gas-phase dissociative ionization e⁻ + SiMe2(OSiMe3)2 → (CH3)3SiOSi(CH3)OSi(CH3)3 + CH3⁺ + 2 e⁻, parent molecule: octamethyltrisiloxane
functional: B2GP-PLYP-D3(BJ)//ωB97X-D3(BJ)
remark: not checked against measurements
thermochemical threshold energy at 0 K: 13.75 eV

product-side complex on the gas-phase pathway from Si(OCH3)3(CH2CH2CH3) + HOSiH2OSiH2OH to Si(OCH3)2(CH2CH2CH3)(OSiH2OSiH2OH) + CH3OH, singlet; path: proton relay through the neighboring OH; second reactant: a molecular model of a pair of neighbouring silanols; surface modeled: silica
functional: r²SCAN-D4//ωB97X-D3(BJ)
remark: not checked against measurements
enthalpy at 298 K relative to the separated reactants: -82.0 kJ/mol

regular network O atom close to the interface of amorphous Al2O3 on amorphous InGaZnO4, 3.8 Å into the amorphous InGaZnO4 from interface 1, total charge +1, reaction: O-H → H on another O, sought towards the channel's middle
functional: HISS + transition-state theory with a kT/h prefactor
remark: one path at one site in one model; not checked against measurements
log10 of the zero-point-corrected reverse rate per second (at 125 °C): -0.5
log10 of the zero-point-corrected reverse rate per second (at 400 °C): 5.2

gas-phase ligand exchange Ir(acac)(CO)2 + SiH(CH3)3 → IrH(CO)2 + Si(CH3)3(OC(CH3)(CHC(CH3)(O))), acac: acetylacetonate
functional: PBE0-D3(BJ)//ωB97X-D3(BJ)
remark: not checked against measurements
transition-state enthalpy at 298 K (relative to the separated reactants, singlet path, step 1 of 2): 63.7 kJ/mol

gas-phase dissociative electron attachment e⁻ + SiMe3(iPr) → SiMe2(iPr) + CH3⁻
functional: PBE0-D3(BJ)//ωB97X-D3(BJ)
remark: not checked against measurements
thermochemical threshold energy at 0 K: 3.86 eV

diamond (C), vacancy (VC), charge +1, spin 1/2, about C2v symmetry, nucleus: C with 3 C at 1.49 Å, 2.72 Å from the atom with the most spin, mean of 2 alike
functional: HSE
principal ¹³C hyperfine value (smallest in size): -10.3 MHz
principal ¹³C hyperfine value (middle in size): -11.7 MHz
principal ¹³C hyperfine value (largest in size): -46.5 MHz
core-polarization part of the isotropic ¹³C hyperfine coupling: 14.3 MHz

adsorbed CH3C(CH)OH on Ru(0001)
functional: RPBE//rev-vdW-DF2
remark: the same calculation in rev-vdW-DF2 missed its lab check
formation energy (against CH4(g), H2O(g) and H2(g)): 3.57 eV

amorphous SiO2 with 4.1 OH per nm², MoCl5 adsorbed on a full inhibitor layer of phenylphosphonic acid (bound by PhPO3H2 + OH* → PC6H6O3* + H2O; 3.4 per nm²), less one molecule per cell,, 1.45 nm² cell
functional: r²SCAN+rVV10
remark: not checked against measurements; one patch of a glass that a learned potential made; the slab has a lower form
molecular adsorption energy (negative if bound): -1.80 eV

wurtzite GaN [P63mc], Li on Ga's site, charge -1, spin 1/2, about C3v symmetry, nucleus: Ga with 4 N at 1.95 to 1.96 Å, 2.97 Å from the atom with the most spin
functional: HSE
quadrupole coupling eQVzz/h of ⁶⁹Ga: 2.33 MHz
field-gradient asymmetry η: 0.00
net spin on the atom (in its Voronoi cell): -0.003 electrons
net p spin on the atom (in its PAW sphere): -0.002 electrons
net d spin on the atom (in its PAW sphere): -0.001 electrons

hydrogenated amorphous silicon carbon nitride (SiCN:H) with 39 at.% H (model composition Si36N22C28H54), reaction Si-C + HBr → Si-Br + H-C of one molecule with one Si-C bond, at one 1.91 Å bond picked as typical, with the attacked Si bonded to 1 N and 3 C, and the leaving C to 4 Si at angles of 99°, 102° and 108° to the bond
functional: r²SCAN+rVV10
remark: the glass is a bond-switching model; the molecule splits at another bond first
zero-point correction to the reaction energy (from the free gas and the empty glass): 0.14 eV

Pca2_1 Hf0.5Zr0.5O2 (001) slab in vacuum (6 cation layers), polar axis c, Hf and Zr in alternate planes, with 1 HF taken up on each face per 26 Å² cell, faces named by its polarization as cut
functional: one-shot HSE06 on r²SCAN+rVV10 orbitals and geometries
remark: not checked against measurements; the film left that phase as it relaxed, and what it became depends on the search; sensitive to the arrangement of H; the k-mesh can miss a band edge
ionisation energy (polarization's positive face): 8.92 eV
ionisation energy (polarization's negative face): 8.93 eV
electron affinity (polarization's positive face): 3.39 eV
electron affinity (polarization's negative face): 3.39 eV
calculated band gap (counting any surface states): 5.53 eV

amorphous oxide of In and Zn in the atomic ratio 1:1, In atom (bonded to 5 O; 3.70 Å from the defect) at interstitial H (charge -1; as H on metal; nearest metals Zn at 1.7 Å, Zn at 1.8 Å, In at 2.8 Å, Zn at 2.9 Å and Zn at 3.1 Å)
functional: HSE06 on r²SCAN geometries
remark: such values missed their lab check, which had only other elements; a learned potential made the glass; usually not the lowest form at this charge
quadrupole coupling C_Q of ¹¹⁵In: -132 MHz